DFT results

## triclinic C7H13Cl2N3OPt [No. 2]
r2SCAN+rVV10 results
zz component of the O electric-field-gradient tensor in its principal axis system: -13.8 ×10²¹ V/m²
EFG asymmetry (O): 0.82
absolute value of the nuclear quadrupole coupling constant of oxygen: 8.57 MHz
highest nuclear quadrupole resonance frequency of oxygen: 2.34 MHz

## monoclinic Bi2AlTi8 [No. 12]
DFT-r2SCAN results
density of states at the Fermi level: 0.52 per eV per atom

## monoclinic Zr4CTe5 [No. 12]
r2SCAN+rVV10 results
shear elastic modulus: 37.6 GPa
elastic modulus (E): 92.7 GPa
Poisson's ratio: 0.23
mass density: 6.78 g/cm³
hydrostatic bulk modulus: 57.2 GPa
elastic anisotropy index Aᵁ: 0.21

## monoclinic NaAuS2O8 [No. 14]
DFT-r2SCAN results
bulk modulus divided by modulus of rigidity: 1.90
longitudinal elastic wave velocity (vl): 3.31 km s⁻¹
transverse wave speed cT: 1.84 km s⁻¹
Debye sound velocity vD: 2.05 km s⁻¹
Debye temperature TD: 255 K
minimum phonon thermal conductivity: 0.68 W m-1 K-1

## TlInO3 [R-3]
DFT-r2SCAN results
mh* (ab plane): 4.1 m_0
hole effective mass along the c axis: 3.0 m_0

## Li4HoTm3S8 [R-3m]
DFT-r2SCAN results
volume: 20 Å3/atom

## monoclinic HfAc2Tl2S6 [No. 12]
r2SCAN+rVV10 results
hafnium 5d occupation number per atom: 2.5
sulfur 3p occupation number per atom: 4.6
S 3p-band center vs. VBM (occupied states): -2.12 eV

## monoclinic Y5Se5S2 [No. 12]
r2SCAN+rVV10 results
reflectance at 450 nm: 23 %
reflectance at 550 nm: 19 %
reflectance at 633 nm: 16 %
reflectance at 650 nm: 15 %

## monoclinic C14H8N2O2 [No. 14]
r2SCAN+rVV10 results
dNN(C–H): 1.08 angstrom
dNN(C–N): 1.30 angstrom
dNN(C–O): 1.36 angstrom

## In3NpCl6 [P21/c]
r2SCAN+U results
energy separation between the spin-up and spin-down valence band maxima: 0.77 eV
width of the fully spin-polarized energy window above the CBM: 0.07 eV

## rhombohedral ZnRhCo2Sc4 [No. 166]
DFT-r2SCAN results
E_form: -0.5 eV/atom

## tetragonal AuScBa [No. 129]
DFT-r2SCAN results
zz component of the Ba electric-field-gradient tensor in its principal axis system: -4.41 ×10²¹ V/m²
EFG asymmetry (Ba): 0.00
absolute value of the nuclear quadrupole coupling constant of barium: 25.1 MHz
highest nuclear quadrupole resonance frequency of barium: 12.6 MHz
zz component of the Sc electric-field-gradient tensor in its principal axis system: 2.18 ×10²¹ V/m²
EFG asymmetry (Sc): 0.00

## CsTlMoCl6 [P312]
r2SCAN+U+rVV10 results
mean Cs Bader volume: 38.9 Å^3
mean Tl Bader volume: 32.5 Å^3
mean Mo Bader volume: 12.5 Å^3
mean Cl Bader volume: 33.2 Å^3

## Sc6Bi5Te [C2/m]
r2SCAN+rVV10 results
Sc-3d N(EF) per eV per Sc atom: 0.42
Bi-6s N(EF) per eV per Bi atom: 0.001
Bi-6p N(EF) per eV per Bi atom: 0.064
Te-5s N(EF) per eV per Te atom: 0.001
Te-5p N(EF) per eV per Te atom: 0.042

## monoclinic AuZnF6 [No. 14]
DFT-r2SCAN results
pressure derivative of the band gap: 29.6 meV/GPa
calculated hydrostatic deformation potential of the gap (dE_g/dlnV): -0.92 eV
calculated direct-gap volume deformation potential aV: -0.92 eV
d(log moment)/d(log volume): -0.22
hydrostatic bulk modulus: 31.0 GPa

## tetragonal GaZn7 [No. 139]
DFT-r2SCAN results
CIELAB lightness L*: 95
a*: 4
CIELAB b*: 7
CIELAB chroma C*: 8